{"compound": "additional lithium atom in an amorphous SiBCN matrix containing 8% hydrogen", "system": "EF at midgap", "method": "DFT-r2SCAN", "remark": "not checked against measurements; the glass is a bond-switching model; the guest binds to a flaw of the glass in some cells", "preferred charge state [e]": 1}
{"compound": "a-SiO2 (1 OH : 6 Si) with a single Zn interstitial", "system": "EF at midgap", "method": "DFT-r2SCAN", "remark": "not checked against measurements; the glass is a bond-switching model; no lower charge was tried", "preferred charge state [e]": 0.00}